First-principles data

With HSE06@PBE, we obtain for monoclinic GaPN2O (space group Cm, No. 8) (biaxially strained by -3% in the (001) plane) a theoretical minimum direct band gap of 5.883 eV.
With SCAN, we obtain for tetragonal HfTa (space group P4/mmm, No. 123) a mean atomic volume of 19.4 Å^3/atom.
Calculations on hexagonal ScFe5 (space group P6/mmm, No. 191) (P = 6 GPa) with PBE yield an a of 4.759 Å, a c lattice constant of 3.909 Å, a ρ of 7.022 g/cm3, an average distance from each atom to its closest neighbor of 2.444 Å, a shortest bond length from Fe to its first coordination sphere of 2.379 Å and a d_max from Fe to its first coordination shell of 2.389 Å.
Calculations on La2BiAl3O9 (space group P-3m1) with r2SCAN yield a ρ of 7.309 g/cm3, an average distance from each atom to its closest neighbor of 2.042 Å, an a of 5.342 Å, a c lattice constant of 6.542 Å and an average distance from the Bi site to its 12 nearest neighbors of 2.670 Å.